Relaxed structures from a DFT study of an ordered monolayer of the thiol C18H38S (R-SH → RS* + H*, R = octadecyl, H* on a surface anion) on bare MgO(100)

They can include metastable forms, forms that only their symmetry keeps from distorting, and reference structures, such as a clean host or a free molecule. Many lattices were held, and may come from another functional. Learned potentials proposed many of the starting structures, and made any amorphous part.

A slab (36 C, 76 H, 15 Mg, 15 O and 2 S atoms), relaxed in rev-vdW-DF2 with the first 10 atoms held:
144
Lattice="-5.9328 2.9664 0 -2.9664 -5.9328 0 0 0 48" pbc="T T F"
O -4.468 -4.457 1
Mg -5.951 -2.973 1.04
Mg -2.985 -2.973 1.04
O -7.435 -1.491 1
O -4.468 -1.491 1
O -1.502 -1.491 1
Mg -5.951 -0.007 1.04
Mg -2.985 -0.007 1.04
Mg -0.018 -0.007 1.04
O -4.468 1.476 1
Mg -4.488 -4.465 3.146
O -5.95 -2.973 3.143
O -2.97 -2.962 3.137
Mg -7.423 -1.488 3.132
Mg -1.506 -1.484 3.096
O -0.037 -0.022 3.145
Mg -4.459 -1.48 3.155
O -5.958 0.009 3.168
O -2.974 -0.018 3.168
Mg -4.463 1.467 3.163
Mg -3.03 -3.028 5.21
Mg -8.866 -2.925 5.226
O -7.458 -1.479 5.204
O -4.416 -1.517 5.246
O -4.465 -4.469 5.252
Mg -5.956 -2.966 5.286
Mg -5.898 -0.08 5.342
O -4.498 1.508 5.282
O -1.451 -1.55 5.417
Mg -3.046 0.089 5.448
H -1.581 -1.316 6.419
S -5.886 -1.301 7.75
H -4.206 -4.264 8.025
S -2.465 -0.433 7.978
H -4.61 -1.01 8.183
C -4.454 -5.026 8.785
H -1.806 -3.232 8.85
H -3.506 -5.466 9.142
C -6.786 -0.684 9.215
H -5.725 1.182 9.186
H -6.109 -3.882 9.57
H -7.007 -1.533 9.883
C -5.967 0.386 9.917
C -5.199 -4.379 9.957
H -3.998 -2.568 10.047
H -5 -0.045 10.236
H -2.58 0.76 10.645
C -4.335 -3.372 10.73
H -1.674 -1.47 10.773
H -3.414 -3.88 11.077
C -6.685 0.992 11.116
H -8.403 -3.177 11.155
H -5.958 -2.227 11.61
H -7.006 0.189 11.808
C -5.04 -2.748 11.942
C -5.788 1.976 11.861
H -3.794 -0.978 12.034
H -4.875 1.452 12.205
H -5.384 -3.552 12.623
C -4.157 -1.767 12.723
H -1.434 0.223 12.7
C -0.537 -0.324 13.049
H -3.251 -2.296 13.076
H -8.142 -1.559 13.108
H -5.752 -0.565 13.565
H -0.912 -1.102 13.743
C -8.518 -2.336 13.805
C -4.854 -1.108 13.917
H -3.57 0.634 14.003
H -7.621 -2.885 14.152
H -4.157 -4.076 14.64
H -5.23 -1.893 14.604
C -3.952 -0.144 14.694
C -3.265 -4.63 14.993
H -1.958 -2.907 15.067
H -3.057 -0.689 15.053
H -5.531 1.087 15.521
H -3.65 -5.407 15.682
C -2.348 -3.681 15.759
C -4.642 0.533 15.88
H -6.304 -3.672 15.967
H -7.392 -1.27 16.116
H -3.924 -2.449 16.581
H -5.032 -0.242 16.57
C -3.731 1.487 16.657
C -3.037 -3.006 16.941
H -1.727 -1.287 17.028
H -2.844 0.933 17.02
H -8.267 -3.199 17.477
H -3.431 -3.782 17.628
C -2.123 -2.06 17.716
C -4.42 2.17 17.84
H -6.072 -2.043 17.943
H -7.172 0.348 18.079
H -3.702 -0.825 18.53
H -4.822 1.397 18.525
C -6.471 -2.82 18.625
C -2.818 -1.383 18.895
H -5.588 -3.381 18.987
H -1.511 0.339 18.991
H -8.046 -1.583 19.447
H -3.217 -2.159 19.579
C -1.906 -0.439 19.675
C -7.165 -2.145 19.81
H -5.848 -0.429 19.918
H -1.021 -0.997 20.036
H -7.566 -2.922 20.491
H -3.489 0.786 20.497
C -6.255 -1.203 20.599
C -2.602 0.232 20.858
H -4.276 -3.967 20.967
H -5.376 -1.766 20.971
H -1.906 -2.934 21.409
H -2.995 -0.55 21.539
C -4.663 -4.755 21.644
C -6.954 -0.523 21.777
H -5.673 1.219 21.874
H -3.772 -5.308 21.999
H -6.263 -3.563 22.475
H -7.35 -1.297 22.464
C -6.046 0.429 22.556
C -5.368 -4.106 22.834
H -5.147 -0.119 22.895
H -4.104 -2.353 22.967
H -1.702 -1.35 23.429
H -2.783 1.032 23.506
C -4.486 -3.15 23.636
H -8.447 -3.083 23.816
C -6.724 1.083 23.761
H -3.591 -3.689 24.001
H -6.106 -1.975 24.453
H -7.073 0.296 24.459
C -5.812 2.054 24.511
C -5.212 -2.511 24.821
H -4.893 1.523 24.818
H -3.947 -0.74 24.975
H -5.59 -3.309 25.489
H -1.454 0.262 25.467
C -4.328 -1.552 25.618
C -0.534 -0.282 25.739
H -3.453 -2.074 26.038
H -2.824 -5.501 26.237
H -4.878 -1.088 26.452
H -0.812 -1.052 26.477

A slab (36 C, 76 H, 15 Mg, 15 O and 2 S atoms), relaxed in rev-vdW-DF2 with the first 10 atoms held:
144
Lattice="-5.9328 2.9664 0 -2.9664 -5.9328 0 0 0 48" pbc="T T F"
O -4.468 -4.457 1
Mg -5.951 -2.973 1.04
Mg -2.985 -2.973 1.04
O -7.435 -1.491 1
O -4.468 -1.491 1
O -1.502 -1.491 1
Mg -5.951 -0.007 1.04
Mg -2.985 -0.007 1.04
Mg -0.018 -0.007 1.04
O -4.468 1.476 1
Mg -4.469 -4.446 3.144
Mg -7.424 -1.483 3.149
Mg -1.505 -1.5 3.105
O -2.98 -0.017 3.147
O -0.029 -0.016 3.136
Mg -4.471 1.481 3.14
O -5.952 -2.976 3.15
O -2.973 -2.964 3.163
Mg -4.469 -1.504 3.158
O -5.955 0.002 3.159
O -4.467 -4.491 5.24
Mg -8.861 -2.92 5.211
O -7.425 -1.475 5.244
Mg -3.03 0.053 5.227
O -4.436 -1.489 5.28
O -1.479 -1.403 5.318
Mg -5.903 -0.072 5.302
O -4.509 1.474 5.262
Mg -5.954 -2.98 5.352
Mg -3.058 -3.031 5.362
H -1.552 -1.731 6.327
S -1.824 -2.808 7.835
S -5.839 -3.711 7.942
H -7.99 -2.611 8.09
H -5.051 -2.732 8.444
H -1.59 -0.508 8.656
C -7.401 -3.246 8.774
H -4.974 1.738 8.933
H -4.012 -0.854 8.995
C -1.931 -1.462 9.093
C -3.3 -1.262 9.742
H -6.643 -1.547 9.827
H -1.203 -1.728 9.88
H -3.237 -4.662 10.06
C -7.164 -2.49 10.073
H -3.699 -2.241 10.067
H -2.797 0.648 10.628
H -6.5 -3.072 10.738
C -8.477 -2.168 10.783
C -3.217 -0.322 10.952
H -5.277 0.359 10.97
H -5.995 2.827 11.112
H -1.925 -3.25 11.647
H -2.488 -0.741 11.675
C -4.549 -0.094 11.672
C -2.362 -4.21 11.984
H -4.411 -3.522 12.025
H -4.982 -1.07 11.967
H -3.986 1.775 12.614
C -3.669 -3.948 12.729
H -7.555 -1.683 12.683
C -4.412 0.797 12.91
H -6.477 1.452 12.974
H -4.096 -4.912 13.067
H -3.113 -2.041 13.587
H -3.669 0.347 13.6
C -5.722 1.029 13.667
C -3.516 -3.015 13.927
H -5.582 -2.378 13.99
H -6.133 0.057 14.001
H -8.138 -2.997 14.532
H -2.756 -3.429 14.62
C -4.823 -2.791 14.684
C -5.569 1.96 14.872
H -5.224 -3.767 15.02
H -1.707 -0.378 14.955
H -4.287 -0.881 15.547
C -0.938 -0.78 15.644
H -4.803 1.548 15.559
C -4.677 -1.86 15.885
H -1.331 -1.753 15.997
H -6.751 -1.248 15.964
H -3.367 -4.789 16.482
H -3.908 -2.267 16.572
C -5.98 -1.649 16.653
C -0.786 0.168 16.835
H -2.86 0.783 16.921
H -6.367 -2.627 16.998
H -5.443 0.268 17.498
H -5.945 2.739 17.523
C -2.087 0.388 17.61
C -5.83 -0.709 17.847
H -1.971 -3.061 17.933
H -2.472 -0.588 17.964
H -4.525 -3.618 18.447
H -5.057 -1.109 18.533
C -7.13 -0.492 18.62
C -4.907 -4.596 18.801
H -4.015 1.953 18.887
H -7.515 -1.468 18.973
H -4.132 -4.989 19.49
H -6.587 1.429 19.456
C -3.243 1.552 19.574
C -6.975 0.455 19.809
H -3.114 -1.892 19.895
H -3.63 0.575 19.921
H -5.664 -2.466 20.425
H -6.202 0.055 20.496
C -2.341 -2.291 20.583
C -6.059 -3.44 20.77
H -2.729 -3.266 20.935
H -8.125 -2.794 20.859
H -1.795 -0.373 21.427
H -5.292 -3.847 21.46
C -7.36 -3.213 21.543
C -2.188 -1.347 21.775
H -4.25 -0.699 21.849
H -4.796 1.746 21.882
H -6.781 -1.314 22.403
H -1.422 -1.752 22.466
C -3.494 -1.126 22.538
C -7.191 -2.284 22.746
H -3.315 -4.578 22.85
H -3.901 -2.105 22.856
H -6.427 -2.708 23.427
H -2.927 0.757 23.447
C -2.549 -5.004 23.528
C -3.353 -0.217 23.758
H -5.401 0.467 23.779
H -5.928 2.928 23.876
H -1.958 -3.105 24.377
H -2.619 -0.657 24.463
C -4.678 0.016 24.485
C -2.363 -4.073 24.728
H -5.109 -0.96 24.773
H -4.436 -3.404 24.863
H -7.527 -1.53 25.401
C -3.655 -3.838 25.51
H -4.127 1.888 25.468
C -4.548 0.901 25.723
H -4.052 -4.784 25.913
H -5.526 1.068 26.205
H -3.5 -3.148 26.355
H -3.881 0.44 26.471

A slab (36 C, 76 H, 15 Mg, 15 O and 2 S atoms), relaxed in rev-vdW-DF2 with the first 10 atoms held:
144
Lattice="-5.9328 2.9664 0 -2.9664 -5.9328 0 0 0 48" pbc="T T F"
O -4.468 -4.457 1
Mg -5.951 -2.973 1.04
Mg -2.985 -2.973 1.04
O -7.435 -1.491 1
O -4.468 -1.491 1
O -1.502 -1.491 1
Mg -5.951 -0.007 1.04
Mg -2.985 -0.007 1.04
Mg -0.018 -0.007 1.04
O -4.468 1.476 1
Mg -4.475 -4.438 3.136
Mg -7.426 -1.488 3.141
Mg -1.509 -1.504 3.116
O -0.024 -0.029 3.135
Mg -4.464 1.478 3.114
O -5.958 -2.98 3.154
O -2.973 -2.963 3.157
Mg -4.463 -1.5 3.164
O -5.947 0.007 3.171
O -2.991 -0.006 3.163
Mg -2.983 -5.845 5.2
O -4.478 -4.47 5.191
O -7.428 -1.526 5.198
O -4.426 -1.466 5.278
O -1.472 -1.396 5.3
Mg -5.966 -0.121 5.331
Mg -2.981 0.009 5.292
O -4.598 1.449 5.308
Mg -3.059 -3.038 5.405
Mg -5.872 -2.907 5.403
H -1.53 -1.813 6.318
H -4.149 1.517 6.315
S -5.993 -4.13 7.689
S -1.738 -2.991 7.669
H -8.207 -3.169 8.039
H -1.623 -0.738 8.607
C -4.515 2.228 8.683
H -4.047 -1.205 8.815
C -1.946 -1.721 8.986
H -4.992 1.286 9
H -6.682 -1.894 9.529
C -3.347 -1.597 9.578
H -1.24 -2.009 9.783
H -3.242 -4.983 9.93
C -7.172 -2.818 9.883
H -3.729 -2.593 9.868
H -6.453 -3.331 10.549
H -2.895 0.319 10.469
C -8.458 -2.478 10.638
C -3.293 -0.662 10.793
H -5.369 -0.031 10.835
H -5.967 2.519 10.988
H -1.911 -3.55 11.492
H -2.55 -1.062 11.513
C -4.617 -0.454 11.529
C -2.338 -4.513 11.832
H -4.393 -3.839 11.87
H -5.023 -1.431 11.853
H -4.047 1.439 12.414
H -7.527 -1.978 12.531
C -3.65 -4.262 12.576
C -4.464 0.468 12.743
H -6.522 1.137 12.83
H -4.071 -5.231 12.908
H -3.11 -2.355 13.447
H -3.708 0.038 13.43
C -5.762 0.713 13.515
C -3.51 -3.333 13.779
H -5.58 -2.704 13.836
H -6.175 -0.254 13.859
H -8.148 -3.315 14.37
H -2.753 -3.746 14.475
C -4.822 -3.116 14.532
C -5.59 1.648 14.715
H -1.718 -0.661 14.803
H -5.221 -4.093 14.865
H -4.282 -1.208 15.397
H -4.826 1.228 15.4
C -0.953 -1.077 15.49
C -4.678 -2.185 15.734
H -1.36 -2.048 15.836
H -6.748 -1.557 15.813
H -3.357 -5.1 16.343
H -3.913 -2.596 16.424
C -5.981 -1.967 16.501
C -0.79 -0.141 16.688
H -6.377 -2.943 16.842
H -2.856 0.502 16.776
H -5.429 -0.056 17.353
H -5.956 2.414 17.374
C -2.09 0.088 17.462
C -5.824 -1.031 17.698
H -1.958 -3.365 17.789
H -2.491 -0.886 17.802
H -4.503 -3.937 18.323
H -5.053 -1.44 18.382
C -7.121 -0.807 18.474
C -4.899 -4.913 18.664
H -7.515 -1.781 18.821
H -4 1.66 18.755
H -4.132 -5.325 19.349
H -6.563 1.106 19.319
C -3.233 1.244 19.438
C -6.957 0.132 19.668
H -3.089 -2.195 19.765
H -3.631 0.268 19.777
H -5.637 -2.784 20.302
C -2.319 -2.608 20.446
H -6.185 -0.276 20.351
C -6.038 -3.759 20.641
H -8.1 -3.104 20.743
H -2.717 -3.583 20.79
H -5.271 -4.177 21.324
H -1.756 -0.702 21.305
C -7.333 -3.529 21.421
C -2.154 -1.677 21.647
H -4.212 -1.019 21.738
H -4.772 1.43 21.758
H -1.386 -2.092 22.33
H -6.744 -1.635 22.287
C -3.453 -1.453 22.42
C -7.155 -2.605 22.627
H -3.278 -4.899 22.743
H -3.863 -2.43 22.738
H -6.389 -3.035 23.303
H -2.87 0.425 23.328
C -8.441 -2.36 23.417
C -3.298 -0.547 23.642
H -5.341 0.149 23.683
H -5.885 2.606 23.767
H -1.913 -3.427 24.263
H -2.56 -0.991 24.339
C -4.614 -0.307 24.381
C -2.317 -4.394 24.616
H -5.048 -1.281 24.673
H -4.389 -3.725 24.759
H -7.478 -1.852 25.286
C -3.605 -4.158 25.403
H -4.047 1.563 25.357
C -4.468 0.578 25.618
H -4.001 -5.103 25.809
H -5.44 0.748 26.111
H -3.447 -3.467 26.246
H -3.793 0.115 26.358

A slab (18 C, 38 H, 9 Mg, 9 O and 1 S atoms), relaxed in rev-vdW-DF2 with the first 6 atoms held:
75
Lattice="-5.9328 2.9664 0 -2.9664 -2.9664 0 0 0 48" pbc="T T F"
O -4.468 -1.491 1
O -1.502 -1.491 1
Mg -5.951 -0.007 1.04
Mg -2.985 -0.007 1.04
Mg -0.018 -0.007 1.04
O -4.468 1.476 1
Mg -4.463 -1.495 3.143
Mg -1.501 -1.489 3.149
O -5.951 -0.008 3.138
O -2.986 -0.006 3.142
Mg -4.473 1.481 3.142
O -0.017 -0.006 3.152
Mg -5.947 -0.005 5.217
Mg -2.981 -0.009 5.231
O -4.479 -1.479 5.286
O -1.492 -1.487 5.283
Mg -0.022 -0.001 5.308
O -4.46 1.468 5.294
H -4.128 1.626 7.721
S -2.709 -2.493 8.07
H -6.295 0.188 8.148
C -7.126 -0.489 8.423
H -0.594 -0.347 8.736
H -2.716 0.379 9.427
H -4.839 -1.085 9.835
C -6.999 -0.934 9.873
C -2.741 1.252 10.109
H -4.901 1.398 10.138
H -7.046 -0.059 10.547
H -1.231 -0.848 11.094
H -3.393 -2.3 11.519
C -2.587 0.768 11.549
C -1.281 0.015 11.787
H -3.443 0.116 11.813
H -5.611 -1.335 12.241
H -5.661 0.898 12.745
C -1.117 -0.482 13.222
H -4.887 2.413 13.213
H -1.965 -1.146 13.48
C -5.736 1.745 13.456
H -1.186 0.375 13.92
H -4.197 -0.366 14.388
H -3.417 1.138 14.881
C -5.58 1.22 14.882
C -4.27 0.471 15.111
H -6.432 0.556 15.124
H -5.649 2.065 15.595
H -2.749 -1.665 16.035
H -1.962 -0.167 16.536
C -4.125 -0.072 16.531
C -2.82 -0.831 16.76
H -4.981 -0.736 16.76
H -4.195 0.764 17.254
H -7.241 -0.009 17.693
C -2.683 -1.379 18.179
H -6.454 1.491 18.187
H -3.541 -2.042 18.401
C -7.312 0.829 18.415
H -2.757 -0.544 18.903
H -5.814 -1.318 19.328
H -5.008 0.175 19.806
C -7.167 0.285 19.837
C -5.865 -0.481 20.052
H -8.026 -0.374 20.069
H -7.226 1.12 20.561
H -1.398 0.348 20.865
H -3.539 -1.158 21.397
C -5.692 -1.03 21.467
C -4.393 -1.819 21.63
H -3.587 1.288 21.721
H -5.716 -0.195 22.196
C -1.242 0.534 23.016
H -0.288 -0.014 23.09
H -2.054 -0.172 23.251
H -4.209 -1.655 23.798

A slab (18 C, 38 H, 9 Mg, 9 O and 1 S atoms), relaxed in rev-vdW-DF2 with the first 6 atoms held:
75
Lattice="-5.9328 2.9664 0 -2.9664 -2.9664 0 0 0 48" pbc="T T F"
O -4.468 -1.491 1
O -1.502 -1.491 1
Mg -5.951 -0.007 1.04
Mg -2.985 -0.007 1.04
Mg -0.018 -0.007 1.04
O -4.468 1.476 1
Mg -1.504 -1.484 3.143
O -5.952 -0.004 3.143
O -0.017 -0.005 3.14
Mg -4.462 1.473 3.144
Mg -4.468 -1.487 3.15
O -2.984 -0.006 3.152
Mg -5.947 -0.005 5.235
Mg -0.015 -0.006 5.217
O -4.465 -1.492 5.288
O -1.491 -1.492 5.297
Mg -2.983 0.002 5.309
O -4.476 1.491 5.286
H -3.205 -2.57 7.962
H -7.551 1.189 7.958
S -3.48 -0.239 8.055
C -2.601 -1.788 8.459
H -2.691 0.584 8.795
H -5.223 1.724 9.66
H -6.664 -0.361 9.822
C -2.49 -2.075 9.951
C -7.696 -0.425 10.222
H -3.502 -2.102 10.397
H -1.957 -1.245 10.453
H -4.478 0.053 11.384
H -2.943 0.897 11.613
C -4.685 2.179 11.706
C -3.988 0.848 11.979
H -5.72 2.135 12.1
H -7.146 0.02 12.272
H -3.799 -1.672 13.113
H -2.26 -0.842 13.374
C -3.991 0.454 13.455
C -3.311 -0.887 13.724
H -5.038 0.412 13.819
H -3.496 1.245 14.052
H -6.11 2.507 14.838
H -7.541 0.37 15.119
C -3.34 -1.301 15.194
C -2.663 -2.644 15.459
H -4.391 -1.347 15.54
H -2.854 -0.517 15.807
H -5.449 0.743 16.581
C -8.635 -0.098 16.927
H -3.923 1.592 16.859
C -4.978 1.533 17.198
H -0.79 -0.156 17.263
H -8.165 0.691 17.547
H -4.777 -1.005 18.322
H -3.258 -0.145 18.598
C -5.012 1.118 18.667
C -4.311 -0.211 18.939
H -6.066 1.053 19.004
H -4.547 1.912 19.284
H -1.126 0.218 20.036
H -2.577 -1.885 20.316
C -4.337 -0.633 20.408
C -3.628 -1.962 20.662
H -5.388 -0.707 20.751
H -3.871 0.158 21.028
H -6.353 1.429 21.697
H -4.845 2.291 22.008
C -3.646 -2.405 22.124
C -5.895 2.196 22.348
H -1.729 0.476 22.469
H -3.181 -1.622 22.755
C -5.921 1.72 23.799
H -5.419 0.745 23.913
H -6.957 1.607 24.159
H -5.415 2.438 24.463

A slab (36 C, 76 H, 21 Mg, 21 O and 2 S atoms), relaxed in rev-vdW-DF2 with the first 14 atoms held:
156
Lattice="-8.8991 2.9664 0 -2.9664 -5.9328 0 0 0 48" pbc="T T F"
O -4.468 -4.457 1
Mg -8.917 -2.973 1.04
Mg -5.951 -2.973 1.04
Mg -2.985 -2.973 1.04
O -10.401 -1.491 1
O -7.435 -1.491 1
O -4.468 -1.491 1
O -1.502 -1.491 1
Mg -8.917 -0.007 1.04
Mg -5.951 -0.007 1.04
Mg -2.985 -0.007 1.04
Mg -0.018 -0.007 1.04
O -7.435 1.476 1
O -4.468 1.476 1
Mg -4.47 -4.446 3.147
O -8.919 -2.982 3.136
Mg -10.385 -1.488 3.14
Mg -4.479 -1.497 3.105
Mg -1.489 -1.495 3.149
O -8.92 -0.004 3.144
O -0.022 0 3.138
Mg -7.449 1.471 3.141
Mg -4.467 1.48 3.147
O -5.939 -2.97 3.168
O -2.993 -2.958 3.151
Mg -7.437 -1.491 3.157
O -5.939 -0.016 3.15
O -2.993 -0.016 3.156
Mg -8.927 -2.962 5.236
Mg -2.919 -3.023 5.225
O -7.423 -1.484 5.232
Mg -6.018 0.049 5.238
Mg -2.918 0.043 5.244
Mg -0.009 -0.017 5.241
O -4.445 -4.437 5.274
O -10.401 -1.505 5.265
O -1.51 -1.481 5.284
O -4.497 1.436 5.27
O -7.442 1.496 5.277
Mg -6.046 -3.047 5.403
O -4.381 -1.446 5.356
Mg -8.913 -0.012 5.384
H -4.661 -1.596 6.355
H -8.703 -2.601 7.643
S -5.77 -2.193 7.818
H -2.272 0.704 7.968
H -10.336 -2.129 8.229
S -8.862 -0.258 8.17
H -7.514 -0.45 8.286
H -3.69 -3.36 8.369
C -9.253 -2.03 8.414
C -4.705 -3.308 8.809
C -5.297 -4.709 8.946
H -5.847 1.326 9.046
H -6.374 -4.623 9.181
H -2.197 -1.577 9.331
H -3.531 -5.67 9.773
H -4.588 -2.855 9.807
C -8.845 -2.568 9.779
H -7.754 -2.438 9.889
H -7.344 1.768 9.885
C -6.242 1.885 9.919
C -1.636 0.396 10.025
C -2.277 -0.971 10.254
H -3.36 -0.837 10.441
H -5.883 -0.782 10.472
H -9.324 -1.979 10.579
H -2.197 -3.711 10.779
H -4.619 -4.968 10.975
H -9.457 1.109 11.219
C -5.703 1.247 11.199
H -4.596 1.288 11.19
C -1.64 -1.725 11.42
H -7.266 -0.229 11.422
C -6.159 -0.201 11.375
C -2.268 -3.088 11.691
H -3.351 -2.965 11.885
H -5.852 -2.903 11.91
H -6.018 1.844 12.076
H -10.976 -2.864 12.195
H -1.706 -1.104 12.335
C -5.582 -0.875 12.618
H -4.476 -0.88 12.558
H -9.433 -0.937 12.699
C -6.087 -2.304 12.813
H -7.193 -2.295 12.884
C -10.526 -0.857 12.867
C -11.104 -2.249 13.107
H -3.299 -5.138 13.261
H -2.827 0.915 13.332
H -5.829 -0.275 13.516
H -7.881 0.949 13.603
H -1.74 -3.214 13.786
C -5.504 -2.994 14.045
H -4.399 -3.006 13.973
C -6.016 -4.419 14.239
H -9.375 -3.016 14.163
H -7.121 -4.407 14.322
C -10.474 -2.969 14.299
C -8.053 1.554 14.514
H -9.153 1.601 14.637
H -2.76 -1.204 14.757
H -5.736 -2.395 14.947
H -7.79 -1.173 15.03
H -10.634 -2.368 15.216
H -4.318 -5.131 15.378
C -5.422 -5.113 15.464
H -6.337 0.807 15.604
C -2.97 -0.604 15.665
C -7.439 0.847 15.721
H -4.075 -0.586 15.76
C -7.977 -0.566 15.937
H -9.078 -0.526 16.047
H -2.685 -3.323 16.196
H -5.639 -4.513 16.368
H -7.695 -3.289 16.466
H -7.619 1.452 16.632
H -1.263 -1.322 16.785
C -2.366 -1.297 16.885
H -6.266 -1.293 17.047
C -2.889 -2.715 17.1
H -3.993 -2.687 17.194
C -7.37 -1.263 17.153
C -7.895 -2.681 17.37
H -8.997 -2.653 17.474
H -11.506 -2.468 17.639
H -2.569 -0.69 17.788
H -4.631 0.535 17.909
H -7.565 -0.657 18.06
H -10.089 -0.477 18.227
C -2.292 -3.408 18.324
C -2.83 -4.821 18.535
H -6.183 -3.388 18.49
H -3.935 -4.786 18.604
C -7.286 -3.368 18.592
C -4.832 1.143 18.812
H -5.933 1.16 18.921
H -8.456 1.373 19.038
H -2.496 -2.8 19.226
H -4.565 -1.589 19.365
H -7.492 -2.76 19.495
H -10.061 -2.557 19.726
C -11.168 -2.547 19.776
H -3.111 0.432 19.912
C -8.715 1.955 19.943
H -0.921 -0.997 19.983
C -4.212 0.458 20.031
C -4.743 -0.958 20.252
H -5.83 -0.949 20.433
H -2.527 -4.92 20.675
H -4.402 1.074 20.93
H -4.262 -1.446 21.115
H -7.065 1.212 21.163
C -8.167 1.251 21.183
H -8.539 0.217 21.258
H -8.462 1.782 22.102

A slab (36 C, 76 H, 21 Mg, 21 O and 2 S atoms), relaxed in rev-vdW-DF2 with the first 14 atoms held:
156
Lattice="-8.8991 2.9664 0 -2.9664 -5.9328 0 0 0 48" pbc="T T F"
O -4.468 -4.457 1
Mg -8.917 -2.973 1.04
Mg -5.951 -2.973 1.04
Mg -2.985 -2.973 1.04
O -10.401 -1.491 1
O -7.435 -1.491 1
O -4.468 -1.491 1
O -1.502 -1.491 1
Mg -8.917 -0.007 1.04
Mg -5.951 -0.007 1.04
Mg -2.985 -0.007 1.04
Mg -0.018 -0.007 1.04
O -7.435 1.476 1
O -4.468 1.476 1
Mg -4.45 -4.447 3.149
O -8.913 -2.982 3.142
Mg -7.444 -1.489 3.147
Mg -4.458 -1.5 3.102
O -8.913 -0.007 3.149
O -0.024 -0.006 3.135
Mg -7.446 1.481 3.14
Mg -4.476 1.477 3.137
O -5.94 -2.968 3.152
O -2.997 -2.958 3.165
Mg -10.4 -1.482 3.152
Mg -1.504 -1.506 3.162
O -5.937 -0.018 3.152
O -3.001 -0.011 3.158
Mg -6.008 -3.021 5.238
O -10.398 -1.52 5.239
O -7.396 -1.504 5.249
Mg -2.93 0.042 5.242
Mg -0.015 -0.018 5.24
Mg -6.012 0.05 5.234
O -4.474 -4.436 5.263
Mg -8.928 -2.959 5.279
O -1.509 -1.476 5.266
Mg -8.911 -0.009 5.33
O -7.442 1.486 5.278
O -4.48 1.461 5.291
Mg -2.904 -3.051 5.425
O -4.516 -1.421 5.376
H -4.355 -1.697 6.386
H -1.925 -0.834 7.576
S -8.961 -1.109 7.813
S -3.627 -2.517 7.959
H -6.458 0.699 8.137
H -3.372 -0.11 8.343
C -2.689 -0.982 8.363
H -10.031 -0.622 8.503
H -6.881 -1.676 8.779
C -7.622 -0.9 9.039
H -3.333 -5.683 9.073
C -6.938 0.462 9.107
H -7.682 1.261 9.283
H -7.464 -4.005 9.49
C -1.982 -1.036 9.716
H -1.383 -1.964 9.779
H -4.628 -4.826 9.894
C -1.07 0.172 9.927
H -8.036 -1.177 10.021
H -5.197 -0.399 10.058
C -5.896 0.443 10.23
C -8.07 -4.195 10.398
H -8.774 -3.344 10.483
H -10.557 -1.56 10.509
H -2.731 -1.107 10.527
H -5.678 -2.81 10.949
C -3.231 -5.814 11.224
H -6.412 0.215 11.184
H -8.558 2.158 11.25
C -2.316 -4.603 11.397
H -2.925 -3.679 11.392
C -7.161 -4.237 11.63
H -3.525 0.818 11.559
C -6.32 -2.979 11.836
H -6.987 -2.097 11.904
H -8.844 -0.312 11.941
H -0.954 0.049 12.089
H -3.955 -1.63 12.413
H -4.819 1.524 12.529
H -9.717 -2.59 12.637
C -10.357 -1.685 12.658
C -9.482 -0.446 12.838
H -10.125 0.454 12.882
H -4.788 -3.925 13.04
C -5.449 -3.039 13.091
C -4.599 -1.787 13.301
H -5.258 -0.898 13.355
H -7.091 0.886 13.378
H -11.01 -1.802 13.546
H -2.227 -0.448 13.867
H -6.094 -3.196 13.979
H -7.945 -1.397 14.031
C -8.596 -0.502 14.08
C -7.734 0.744 14.27
H -8.385 1.639 14.314
H -3.071 -2.74 14.503
C -3.726 -1.847 14.554
H -8.314 -3.862 14.836
C -2.868 -0.6 14.757
H -3.522 0.293 14.81
H -9.233 -0.645 14.976
H -3.449 -5.202 15.331
H -4.37 -1.998 15.443
H -6.213 -0.211 15.478
C -6.861 0.686 15.521
C -5.997 1.928 15.722
H -9.612 -3.108 15.766
H -1.337 -1.555 15.953
C -1.992 -0.664 16.008
C -4.101 -5.349 16.216
H -4.754 -4.455 16.258
H -6.568 -2.702 16.303
H -7.509 0.545 16.41
H -10.601 -1.08 16.789
H -2.635 -0.818 16.897
H -4.491 0.962 16.94
C -8.099 -4.069 16.98
C -7.229 -2.832 17.183
H -7.872 -1.931 17.209
H -8.529 2.586 17.437
C -3.236 -5.41 17.475
C -2.358 -4.175 17.673
H -2.996 -3.27 17.707
H -4.842 -1.534 17.749
H -5.787 1.726 17.864
H -8.841 0.065 18.256
H -3.887 -5.54 18.362
H -5.735 -3.784 18.43
C -6.377 -2.882 18.451
C -5.505 -1.641 18.63
H -6.147 -0.74 18.631
H -9.768 -2.185 18.903
C -10.398 -1.274 18.935
H -3.127 -0.337 19.135
C -9.506 -0.05 19.135
H -1.232 -2.103 19.158
H -7.037 -3.001 19.333
H -7.089 1.249 19.738
H -11.056 -1.394 19.819
H -4.02 -2.565 19.909
C -4.654 -1.656 19.9
C -3.77 -0.416 20.033
H -4.409 0.486 20.024
H -8.028 -1.027 20.372
C -8.655 -0.116 20.403
C -7.77 1.115 20.595
H -8.378 2.031 20.676
H -5.314 -1.735 20.786
H -2.235 -1.297 21.309
C -2.897 -0.415 21.286
H -9.32 -0.237 21.279
H -2.26 0.483 21.335
H -7.153 1.038 21.504
H -3.512 -0.44 22.2
